Calculated properties

1. splitting of the Si–N linkage of Si(OSiH3)2(NH2)-NHSiH3 (a molecular model of silicon oxynitride) by the OH⁻ anion in aqueous media, 3 added explicit waters, c(etchant) = 1 mol/L, along the associative path: LC-ωPBE-D3(BJ)/SMD//B3LYP-D4 (remark: this method missed its lab check; the change with temperature is unreliable; probably overstates the barrier, as another protonated group would leave first; ωB97M-V's Si-N barriers are far below those from measured etch rates) lg(k/s⁻¹) per bond from Eyring theory at 80 °C and c(etchant) = 1 mol/L 2.9
2. HF attack on a GeH2(OH)-TeGeH3 cluster representing GeTe with Ge–Te bond rupture in aqueous medium, 3 added explicit waters, c(etchant) = 1 mol/L, along the associative path: LC-ωPBE-D3(BJ)/SMD//B3LYP-D4 (remark: this method missed its lab check; the change with temperature is unreliable) lg(k/s⁻¹) per bond from Eyring theory at 80 °C and c(etchant) = 1 mol/L 1.4
3. HF attack on a Ge(SiH3)F2-SiH3 cluster representing SiGe with Ge–Si bond rupture in aqueous medium, direct reaction in 1 M etchant without forming an adduct, 3 extra explicit solvent waters: LC-ωPBE-D3(BJ)/SMD//B3LYP-D4 (remark: this method missed its lab check; the change with temperature is unreliable; ωB97M-V's barriers for Ge and SiGe are far above those from measured etch rates) lg(k/s⁻¹) per bond from Eyring theory at 80 °C and c(etchant) = 1 mol/L -14.1
4. Ga–P bond scission in Ga(OH)2(H2O)-PH2, a molecular model of GaP, via acidic hydrolysis with H3O⁺ in water, 1 further explicit water, etchant at 1 mol/L, hydrolysis: ωB97M-V/C-PCM//B3LYP-D4 (remark: this method missed its lab check; the change with temperature is unreliable; the metal has fewer neighbors than in many solids, so may react far more easily than its film; the metal may hold too few waters; with so few waters the separated reactants lie too high, so the etchant seems too reactive; ωB97M-V's barriers on metals are below measured ones) lg(k/s⁻¹) per bond from Eyring theory at 80 °C and c(etchant) = 1 mol/L 2.8, lg(k/s⁻¹) per bond from Eyring theory at 160 °C and c(etchant) = 1 mol/L 4.8
5. Ge–H cleavage of Ge(GeH3)2F-H by HF2⁻ (germanium cluster model, aqueous), 3 added explicit waters, c(etchant) = 1 mol/L, along the associative path: PBE0-D3(BJ)/SMD//B3LYP-D4 (remark: this method missed its lab check; the change with temperature is unreliable; ωB97M-V's barriers for Ge and SiGe are far above those from measured etch rates) lg(k/s⁻¹) per bond from Eyring theory at 80 °C and c(etchant) = 1 mol/L -6.1
6. Si–O bond-breaking reaction of the SiO2 model cluster Si(OH)2F-OSi(OH)3 with HO2⁻ (O–O bond retained) in water, 3 added explicit waters, c(etchant) = 1 mol/L, along the associative path: ωB97M-V/C-PCM//B3LYP-D4 (remark: this method missed its lab check; the change with temperature is unreliable) lg(k/s⁻¹) per bond from Eyring theory at 80 °C and c(etchant) = 1 mol/L 5.0
7. hydrolytic Si–N scission by liquid H2O in a SiF3-NH2 cluster representing silicon nitride, in neat water with 3 additional explicit waters, associative route: r2SCAN-D4/SMD//B3LYP-D4 (remark: this method missed its lab check; the change with temperature is unreliable; ωB97M-V's Si-N barriers are far below those from measured etch rates) log10 k (Eyring, per bond, k in s⁻¹, 80 °C, pure water) 7.8, log10 k (Eyring, per bond, k in s⁻¹, 160 °C, pure water) 8.5
8. reaction of Si(OH)2F-H with F⁻ in water that breaks the Si–H bond, 3 added explicit waters, c(etchant) = 1 mol/L, along the associative path: PBE0-D3(BJ)/SMD//B3LYP-D4 (remark: this method missed its lab check; the change with temperature is unreliable) lg(k/s⁻¹) per bond from Eyring theory at 80 °C and c(etchant) = 1 mol/L 1.2